Computed values

With LDA, we obtain for substitutional Ge on the Si site (GeSi) (next to 3 Ni and 6 Ti) in NiSiTi in P-62m (sublattice concentration 1/9) (remark: doubtful: it includes the strain energy of another functional's geometry) a ΔE_sub of 0.43 eV.

With HSE06, we obtain for the (001) surface of InTeS in Cmcm (14.2 Å film) a calculated band gap of 0.00 eV.

With PBEsol, we obtain for the (101) face of Lu2MoO6 in I-42m (d_slab = 3.9 Å) a specific surface energy of 0.59 J m⁻².

Calculations on a neutral Zr vacancy (VZr) in NZnZr2 in P63/mmc (vs. pure elements, 32 atoms/cell) with HSE06 (remark: doubtful: it includes the strain energy of another functional's geometry) yield a formation enthalpy of 3.80 eV.